First-principles data

crystal  symmetry  case  theory  remark  result
rhombohedral In2TeS  R3m  -  PET-MAD-S 1.6+D3(BJ) (machine-learned potential)  -  lowest zone-center optical phonon frequency (negative if imaginary) 40.63 1/cm
monoclinic SnGe3  C2/m  neutral Sn vacancy defect (Vac_Sn) (next to 4 Ge), 32-site supercell, μ_Sn at the Sn-rich limit  OFR2  doubtful: it includes the strain energy of another functional's geometry  defect formation energy 2.74 eV
LaAuAgGe2  I-4m2  -  HSE12  -  DOS near E_F (about ±0.4 eV) 0.199 states/eV per atom; shear modulus (VRH average) 51.66 GPa; VRH-averaged elastic modulus E 131.2 GPa; elastic stiffness c11 159.5 GPa; elastic stiffness c12 47.21 GPa; elastic stiffness c13 72.30 GPa
monoclinic Ga2PtHf2  C2/m  Hf-site Y (Y_Hf) (10-fold site), 1 of 12 replaced  optB88-vdW  doubtful: it includes the strain energy of another functional's geometry  substitutional energy -0.12 eV